- orthorhombic Lu3Mn2CoSn6 [Cmmm]: PBE ΔE_f -0.32 eV per atom
- AuGaNI [R3m]: r2SCAN ΔE_f 0.18 eV per atom
- trigonal WZrS3Se [P3m1]: PBE (remark: doubtful: it includes the strain energy of another functional's geometry) ΔE_f -0.95 eV per atom
- monoclinic ordered InP0.75As0.25 [Cm]: r2SCAN (remark: doubtful: it includes the strain energy of another functional's geometry) ΔE_f -0.38 eV per atom
- tetragonal IrNiGeSi [P4mm]: LDA (remark: doubtful: it includes the strain energy of another functional's geometry) ΔE_f -0.38 eV per atom
- orthorhombic Cd5ZnO6 [Amm2]: MACE-MPA-0 (machine-learned potential) ΔE_f -1.18 eV per atom
- orthorhombic Ta2W3Re [Cmm2]: optB88-vdW ΔE_f -0.05 eV per atom
- ZrTi3O8 [Cm]: SevenNet-l3i5 (machine-learned potential) ΔE_f -3.10 eV per atom
- orthorhombic LiBF4 (lithium borofluoride) [Cmcm]: SevenNet-0+D3(BJ) (machine-learned potential) ΔE_f -2.94 eV per atom; vs experiment: LiBF4 (orthorhombic): formation enthalpy -1876 kJ/mol (298.15 K)
- orthorhombic ordered W0.25Mo0.75Te2 [Imm2]: rev-vdW-DF2 ΔE_f -0.21 eV per atom
- tetragonal Hf3Zr4C2N5 [I4mm]: PBEsol ΔE_f -1.71 eV per atom
- monoclinic TaNb2P3 [C2/m]: PBEsol ΔE_f -0.67 eV per atom
- C15 CaAl2 [Fd-3m]: LDA ΔE_f -0.37 eV per atom; vs experiment: formation enthalpy -100 kJ/mol, or -0.346 eV/atom
- cubic ordered Zn0.5Cd0.5In2O4 [F-43m]: r2SCAN ΔE_f -1.74 eV per atom
- trigonal RuCoNiSi6 [P3m1]: PBE ΔE_f -0.38 eV per atom
- YScPb [I4/mmm]: PBEsol ΔE_f -0.51 eV per atom
- trigonal V3RuCN3 [P3m1]: PBE (remark: doubtful: it includes the strain energy of another functional's geometry) ΔE_f -0.57 eV per atom
- trigonal Sn3TiS4Se4 [P-3m1]: PET-OMAD-S+D3(BJ) (machine-learned potential) ΔE_f -0.65 eV per atom
- monoclinic ordered LiInS0.5Se1.5 [C2]: MACE-MPA-0 (machine-learned potential) ΔE_f -0.90 eV per atom
- tetragonal TiWIrCu [P4mm]: PBEsol ΔE_f -0.09 eV per atom
- CSi2 [Cm]: PBEsol ΔE_f 0.22 eV per atom
- orthorhombic HfW2Si6 [C222]: LAK (remark: doubtful: it includes the strain energy of another functional's geometry) ΔE_f -0.19 eV per atom
- hexagonal SiC (carborundum) [P6_3/mmc]: PBE (remark: doubtful: it includes the strain energy of another functional's geometry) ΔE_f 0.51 eV per atom; vs experiment: SiC (phase not stated): formation enthalpy -65.3 kJ/mol (298 K, marked uncertain)
- tetragonal ordered Hf0.5Ti0.5SnO4 [I-42m]: MACE-MPA-0 (machine-learned potential) ΔE_f -2.53 eV per atom